Computed values

formula  space group  case  theory  result  observed
Hf3Ge  P1  neutral Hf interstitial, 32-atom cell  rev-vdW-DF2  D(E) averaged from about 0.4 eV below to about 0.4 eV above E_F 0.758 states/eV per atom  -
Ca2Ge4Pt3Ta  #115  neutral Pt vacancy defect (VPt) (5-fold site), 30-atom host supercell  HSEsol  D(E) averaged from about 0.4 eV below to about 0.4 eV above E_F 0.320 states/eV per atom  -
MoNiP  #62  -  hybrid DFT (HSE06)  D(E) averaged from about 0.4 eV below to about 0.4 eV above E_F 0.511 states/eV per atom  -
AsIn4P3S4  #8  -  DFT-PBEsol  D(E) averaged from about 0.4 eV below to about 0.4 eV above E_F 0.127 states/eV per atom; energy of mixing ΔE_mix (reference states: InAsS and InPS, both in space group P21/m) -3.382 meV/atom  -
CoFe  P4mm  -  DFT-PBEsol  D(E) averaged from about 0.4 eV below to about 0.4 eV above E_F 0.835 states/eV per atom; DOS spin polarization near E_F -55.42 %; highest spin magnetic moment among all atomic sites 2.768 Bohr magnetons  Fe0.5Co0.5 (B2, Pm-3m): ordered moment 3 μB (for Fe, ordered alloy, approximate value, polarised neutron diffraction)
In4SrY3  #123  -  HISS  D(E) averaged from about 0.4 eV below to about 0.4 eV above E_F 0.452 states/eV per atom  -
Fe2P4Sr  #139  -  DFT (LDA)  D(E) averaged from about 0.4 eV below to about 0.4 eV above E_F 0.574 states/eV per atom  -
CoRu5  #164  substitutional Ag impurity at the Ru site (AgRu) (site 5 of 5), 2.5% Ag doping  TASK  D(E) averaged from about 0.4 eV below to about 0.4 eV above E_F 0.869 states/eV per atom; DOS spin polarization near E_F -8.33 %; total spin magnetic moment of the cell 13.75 Bohr magnetons; highest spin magnetic moment among all atomic sites 1.854 Bohr magnetons  -
Ba4As  Pm-3m  Ge substituting for As, 12.5% Ge  r²SCAN+rVV10  D(E) averaged from about 0.4 eV below to about 0.4 eV above E_F 1.017 states/eV per atom  -
Se2Te2TiZr  #156  substitutional S impurity at the Te site (STe) (next to 3 Ti), substituted fraction x = 1/8  vdW-DF-cx  D(E) averaged from about 0.4 eV below to about 0.4 eV above E_F 0.395 states/eV per atom  -
C2Hf3N3Zr2  #160  substitutional Ta impurity at the Zr site (TaZr) (next to 6 N), 16.7% Ta doping  DFT-PBEsol  D(E) averaged from about 0.4 eV below to about 0.4 eV above E_F 0.246 states/eV per atom  -
GaIn12Sn3  #123  neutral In vacancy defect (VIn) (site 1 of 5), 32-atom host supercell  DFT (r2SCAN)  D(E) averaged from about 0.4 eV below to about 0.4 eV above E_F 0.484 states/eV per atom  -
Pd9TeY2  #123  substitutional Zr impurity at the Y site (ZrY), substituted fraction x = 1/4  hybrid DFT (HSE06)  D(E) averaged from about 0.4 eV below to about 0.4 eV above E_F 0.324 states/eV per atom  -
ordered Sn0.375Ge0.5625Si0.0625  #8  neutral Ge vacancy defect (VGe) (site 9 of 9), 32-atom host supercell  TPSS  D(E) averaged from about 0.4 eV below to about 0.4 eV above E_F 0.232 states/eV per atom  -
AlNi5Se2  -  neutral Se-on-Ni antisite (SeNi) (10-fold site) in a sheet, 32-atom host supercell  DFT-PBEsol  D(E) averaged from about 0.4 eV below to about 0.4 eV above E_F 0.554 states/eV per atom  -
NaCl-type AsIn  -  -  MS-B86bl  D(E) averaged from about 0.4 eV below to about 0.4 eV above E_F 0.493 states/eV per atom  -